Simulation summary

At the DFT-r2SCAN level, LaRh$_{6}$GeSb$_{3}$ in P$\bar{6}$m2, hexagonal shows an imaginary dielectric function ε$_{2}$ (interband only) at 0.5 eV of 29, an imaginary dielectric function ε$_{2}$ (interband only) at 0.75 eV of 24, an imaginary dielectric function ε$_{2}$ (interband only) at 1 eV of 20, an imaginary dielectric function ε$_{2}$ (interband only) at 1.25 eV of 21, an imaginary dielectric function ε$_{2}$ (interband only) at 1.5 eV of 23 and an imaginary dielectric function ε$_{2}$ (interband only) at 2 eV of 23.